Within one-shot HSE06 on r²SCAN+rVV10 orbitals and geometries, an unsupported 8-cation-layer Hf0.5Zr0.5O2 (-101) slab cleaved from the monoclinic P21/c phase (alternate-plane Hf/Zr ordering, 1×2 lateral supercell, bare surfaces) (remark: not checked against measurements; the k-mesh can miss a band edge) is found to have a mean electron affinity χ of the two faces, referenced to the bulk conduction band minimum of 1.98 eV.
Within r²SCAN+rVV10, a free-standing (100) film of 5 cation layers cut from non-polar orthorhombic (Pbcn) HfO2 (indexed on a 4.9 × 5.7 × 5.2 Å cell, bare) (remark: not checked against measurements; the k-mesh can miss a band edge) is found to have a mean electron affinity χ of the two faces, referenced to the bulk conduction band minimum of 2.76 eV.
Within HSE06 on r²SCAN+rVV10 geometries, an unsupported 6-cation-layer ZrO2 (001) slab cleaved from the monoclinic P21/c phase (εxx = εyy = -3%, clean slab) (remark: not checked against measurements; the k-mesh can miss a band edge) is found to have a mean electron affinity χ of the two faces, referenced to the bulk conduction band minimum of 3.11 eV.
Within r²SCAN+rVV10, a free-standing (110) film of 5 cation layers cut from zinc blende (F-43m) GaN (hkl relative to a 4.5 Å × 4.5 Å × 4.5 Å cell, unpassivated) (remark: not checked against measurements; the k-mesh can miss a band edge) is found to have a mean electron affinity χ of the two faces, referenced to the bulk conduction band minimum of 4.15 eV.